DFT results

## the reaction CHNH2* → NH2* + CH* on W(110)
optB88-vdW//rev-vdW-DF2 results
remark: not checked against measurements
energy of reaction with all species adsorbed separately: -1.57 eV

## the reaction CH2CH(CH)O* + O* → CH2CH(C)O* + OH* on Rh(211)
rev-vdW-DF2 results
remark: not checked against measurements
energy of reaction with all species adsorbed separately: -0.56 eV

## bare Cu(111), reaction C6H9* + H2O → hexyne + OH* at a full inhibitor layer of 3-hexyne (bound by hexyne → C6H9* + ½ H2; 2.7 per nm²), 1.48 nm² cell
rev-vdW-DF2//r2SCAN+rVV10 results
remark: r2SCAN+rVV10 missed its lab check on layers' densities and losses
energy of the adsorbed products relative to the separated reactants: -0.77 eV
reaction energy between isolated reactants and isolated products: 0.56 eV
product desorption energy: 1.33 eV

## conversion of adsorbed CH$_2$C(CH)CH$_2$ and adsorbed oxygen into adsorbed CH$_2$C(C)CH$_2$ and adsorbed OH on Ru(0001)
rev-vdW-DF2 results
remark: not checked against measurements
energy of reaction with all species adsorbed separately: 0.40 eV

## the reaction CH3CH2CH3* → CH3CH2CH2* + H* on N/Ti-terminated TiN(100)
r2SCAN+rVV10//rev-vdW-DF2 results
remark: not checked against measurements
energy of reaction with all species adsorbed separately: 0.85 eV

## a-SiO$_2$ (4.1 Si-CH$_3$/nm²), etch step (*O)3Si(CH3) + H2O(g) → (*O)3Si(OH) + CH4(g) (H2O replacing CH3), at the Si atom initially coordinated to three O at 1.62, 1.64 and 1.67 Å and one C at 1.85 Å, breaking the 1.85 Å bond, 1.45 nm² supercell
RPBE//r2SCAN+rVV10 results
remark: not checked against measurements; may include the release of crowding strain; one patch of a glass that a learned potential made; one site of one small amorphous model
ΔE$_{rxn}$ with reactants and products at infinite separation: -1.17 eV
ΔE$_{rxn}$ from isolated reactants to adsorbed products (before desorption): -1.11 eV
desorption energy of the gas-phase product: -0.07 eV

## Al(111) with 5.4 Cl per nm² on its terrace, etch step *AlCl + *Cl → AlCl2(g) (the Al is an adatom, and takes Cl from the terrace), 1.10 nm² cell
RPBE//r2SCAN+rVV10 results
remark: not checked against measurements; another form of the site takes a further ligand with no barrier
ΔE$_{rxn}$ (to adsorbed products): -0.46 eV

## Si(001)-(2×1):H surface, apart from the reacting sites, reaction C2H5* → H* + C2H4(g) (β-hydride elimination; the group's β H atom goes to the Si atom that bore the alkyl) at the two atoms of one dimer (Si-C2H5 and Si-H), lateral cell area of 2.36 nm²
RPBE//r2SCAN+rVV10 results
remark: not checked against measurements
reaction energy to the separated products: 1.03 eV
reaction energy with products still adsorbed: 1.15 eV
E$_{des}$ of the gaseous product: -0.12 eV

## isomerization of the cyclic adsorbate cyclo[CCHCHCHCH]* to ring-opened CHCHCHCHC* on Mo(321)
r2SCAN+rVV10//rev-vdW-DF2 results
remark: not checked against measurements
energy of reaction with all species adsorbed separately: -0.57 eV

## the reaction Si2H6* + F* → SiH3SiH2* + HF* on Si-terminated C49-TiSi2(021) (axes a < c < b)
RPBE//rev-vdW-DF2 results
remark: not checked against measurements
energy of reaction with all species adsorbed separately: 0.31 eV

## the reaction CH3C(O)O* + O* → CH2C(O)O* + OH* on Ni(111)
RPBE//rev-vdW-DF2 results
remark: not checked against measurements
energy of reaction with all species adsorbed separately: 1.33 eV

## organosilicate glass (SiCOH) with one methyl group to three Si (modelled as Si30C10O55H30), reaction Si-O + H2 → Si-H + H-O of one molecule with one Si-O bond, at one 1.63 Å bond picked for a low transition state, with the attacked Si bonded to 4 O, and the leaving O to 2 Si at an angle of 126° to the bond
r2SCAN on r2SCAN+rVV10 geometries results
remark: the same calculation in r2SCAN+rVV10 missed its lab check on reaction energies; the glass is a bond-switching model
reaction energy ΔE referenced to the isolated molecule and the bare glass, negative if favorable: 1.05 eV